First-principles data

cubic TlCs3SiTe4 (space group P-43n, no. 218) was studied in HSE06, where its calculated bandgap equals 2.2 eV.
MgBeMn2Ga4Mo3O16 (space group P3m1) was studied in HSE06, where its maximum local moment m_max equals 4.17 μ_B and its energy of the lowest non-ferromagnetic order relative to the ferromagnetic state equals -1 meV per magnetic atom.
Within r2SCAN+U, VOF (space group Pnma) is found to have a bulk modulus B of 109 GPa.
trigonal MoTiZnO6 (space group P3, no. 143) was studied in r2SCANh (remark: without LO-TO splitting), where its highest Γ-point phonon frequency equals 842 cm⁻¹.
The (2 1 1) face of cubic Na8LiC3N15 (space group Pm-3m, no. 221) was studied in r²SCAN, where its surface energy σ equals 0.9 J/m^2.
Within r2SCAN+rVV10, Zn7BeTe8 (space group F-43m) is found to have a volume of 27 Å³/atom.
Within r2SCAN+U, triclinic Ni2AgTeO6 (space group P1, no. 1) is found to have a volume of 11 Å³/atom.
Within phonons alone in r2SCAN, at 300 K, orthorhombic TiSc2B5 (space group Cmcm, no. 63) (spin-orbit: if heavy) is found to have an intrinsic (phonon-limited) resistivity ρe-ph at T = 300 K (r²SCAN plus SOC correction, if any) of 14.10 μΩ cm and an electron mean free path λ at 300 K (r2SCAN, with any SOC correction) of 10.5 nm.
Within r²SCAN, tetragonal OsCo2Ge4 (space group I4122, no. 98) is found to have a D_calc of 9.56 g/cm3, a cohesive energy Ec of 4.75 eV per atom and a total density of states (TDOS) at EF of 0.026 per eV per atom.
The (0 0 1) face of orthorhombic Rb2BrCl5 (space group Pmn21, no. 31) was studied in r2SCAN+rVV10, where its surface energy σ equals 0.2 J/m^2.
Within vdW-DF3-opt2, HfSiTe3 (space group R-3) is found to have a D_calc of 6.79 g/cm3, an E_compound − E_competing phases of 87 meV atom⁻¹ and a total density of states (TDOS) at EF of 0.39 per eV per atom.
CoRuPS (space group Pmn21) was studied in r²SCAN, where its magnetic moment equals 0.0 μB/atom.
Within r2SCAN+rVV10, CsRu(CN)3 (space group Fm-3m) is found to have a bulk modulus B of 92 GPa.
Within r²SCAN, cubic Zn3MgO4 (space group Pm-3m, no. 221) is found to have a magnetic moment of 0.0 μB/atom.
Within r2SCAN+rVV10, Li3Pb2Lu3Te8 (space group P2/m) is found to have a bulk modulus B of 37 GPa.
rhombohedral NbC6 (space group R-3m, no. 166) was studied in r²SCAN, where its volume equals 8 Å³/atom.
Within r²SCAN, orthorhombic Ga3NaN3H (space group Cmc21, no. 36) is found to have a lattice contribution to the thermal conductivity along a at 300 K (Boltzmann transport, r2SCAN functional) of 20.44 W m⁻¹ K⁻¹, a κph(300 K) parallel to b from the Peierls–Boltzmann equation at the r²SCAN level of 1.95 W m⁻¹ K⁻¹, a c-axis phonon thermal conductivity κph at T = 300 K (Boltzmann transport equation, r²SCAN meta-GGA) of 18.33 W m⁻¹ K⁻¹, a κ-weighted median phonon MFP (r2SCAN, BTE, 300 K) of 36.9 nm, a Tr(κL)/3 of the isotopically pure material at 300 K (BTE, r2SCAN functional) of 13.89 W m⁻¹ K⁻¹ and a 4-phonon to total scattering rate ratio for heat-carrying modes (phonon BTE, r2SCAN, 300 K) of 10.7 %.
The (0001) face of trigonal Al2CaSi2O8 (space group P-3c1, no. 165) was studied in r²SCAN, where its ionization potential (IP) equals 5.4 eV.
Within r²SCAN, HfTiSnO6 (space group P21/c) (temperature: 300) is found to have a maximum directional lattice thermal conductivity at 300 K from the Boltzmann transport equation with r2SCAN of 5.94 W m⁻¹ K⁻¹, a Tr(κL)/3 of the isotopically pure material at 300 K (BTE, r2SCAN functional) of 5.39 W m⁻¹ K⁻¹, a 4-phonon to total scattering rate ratio for heat-carrying modes (phonon BTE, r2SCAN, 300 K) of 3.0 %, a κ-weighted median phonon MFP (r2SCAN, BTE, 300 K) of 65.6 nm, a lattice contribution to the thermal conductivity along a at 300 K (Boltzmann transport, r2SCAN functional) of 4.32 W m⁻¹ K⁻¹ and a κph(300 K) parallel to b from the Peierls–Boltzmann equation at the r²SCAN level of 5.84 W m⁻¹ K⁻¹.
Ag3Sn2Si3P6 (space group I-43m) (temperature: 900, bands: hse06, carriers: holes, doping: 19) was studied in AMSET without the carriers' screening of phonons (r2SCAN's bands fitted to HSE06's, with spin-orbit coupling), where its relative contribution of polar optical phonons to hole scattering in the pure crystal at 900 K equals 68 %, its polar optical phonon scattering rate of holes in the pure crystal at 900 K equals 40.7 per ps, its AMSET electrical conductivity at 900 K for a hole concentration of 10¹⁹ cm⁻³ equals 211 S/cm and its AMSET thermopower at 900 K for 10¹⁹ cm⁻³ hole doping equals 102 μV/K.
rhombohedral Sn3Ca2O8 (space group R-3m, no. 166) was studied in r2SCAN+rVV10, where its ΔEf equals -2.4 eV per atom.
ZnGeTeO6 (space group P42nm) (temperature: 300) was studied in HSE06, where its highest principal lattice thermal conductivity at 300 K from the Peierls–Boltzmann equation with the HSE06 hybrid functional equals 15.89 W m⁻¹ K⁻¹, its κL,avg (300 K, isotopically pure, BTE, HSE06) equals 15.99 W m⁻¹ K⁻¹, its proportion of heat-carrying phonon scattering due to 4-phonon interactions at 300 K (Peierls-Boltzmann equation, HSE06 hybrid functional) equals 4.5 %, its phonon mean free path at 50% cumulative lattice thermal conductivity at 300 K (BTE, HSE06) equals 70.3 nm, its lattice thermal conductivity κa at 300 K (Boltzmann transport, HSE06 hybrid functional) equals 15.33 W m⁻¹ K⁻¹ and its phononic thermal conductivity κph parallel to the crystallographic b axis at 300 K from the BTE at the HSE06 level equals 15.33 W m⁻¹ K⁻¹.
PdPt2Ga6 (space group P-3m1) was studied in r²SCAN, where its hyperbolic bandwidth equals 0.00 eV, its C* value in CIELAB colour space equals 27, its L* value equals 87, its a* value equals 0.00, its color coordinate b* equals 27 and its smallest eigenvalue of the plasma frequency tensor equals 7.58 eV.
Within r²SCAN, the (1 0 5) face of tetragonal Ni2SrP2 (space group I4/mmm, no. 139) (no spin) is found to have a surface energy σ of 0.8 J/m^2.
monoclinic IrTe2 (space group C2/m, no. 12) was studied in r2SCAN, for the best-conducting or the mean polarisation (remark: above a zero of ε1 at 0.31 eV that is too damped to count), where its Epl of the lowest plasmon mode (best-conducting or average polarization) equals 19.96 eV.
Within r²SCAN, Sc2HfTaOs4 (space group P4/mmm) is found to have a volume of 16 Å³/atom.
Within r²SCAN, cubic Sc4SbTe3 (space group Pm-3m, no. 221) is found to have a volume of 25 Å³/atom.
Within GGA-PBEsol, tetragonal AuPt2CaB (space group P4mm, no. 99) is found to have a ρph(300 K) along the most conductive axis of 7.18 μΩ cm, a resistivity anisotropy ρ_max/ρ_min of 1.04, a phonon contribution to the electrical resistivity at 77 K (Ziman formula) of 1.29 μΩ cm, a phonon-limited (1/ρ)(dρ/dT) at T = 300 K of 0.381 % per K, an electron momentum relaxation time at 300 K (Drude model) of 37.5 fs and an unscreened plasma energy ħω_p calculated with the PBEsol functional of 4.21 eV.
Within r²SCAN, tetragonal ReAlO4 (space group I-4m2, no. 119) is found to have a transparency bandwidth above the lowest plasmon energy of 0.75 eV, a hyperbolic bandwidth of 0.68 eV, a C* value in CIELAB colour space of 44, a L* value of 58, an a* value of 23 and a color coordinate b* of 37.
Within r2SCANh, Mg3Si5As6 (space group R3) is found to have a ΔEf of -0.3 eV per atom.
Within r2SCAN+U with independent particles and r2SCAN+U's gap, tetragonal MoNbO4 (space group P-421m, no. 113) is found to have a spread of the absorption onset energy E_onset between polarisations of 0.01 eV, an electronic contribution to the relative permittivity at the independent-particle level of 6.64, an abs. coeff. (589 nm) of 11.07 per μm and a photovoltaic efficiency limit for an absorber thickness of 30 nm of 13.6 %.
Within revTPSS, rhombohedral InOs3Y2 (space group R-3m, no. 166) is found to have a magnetic moment of 0.0 μB/atom.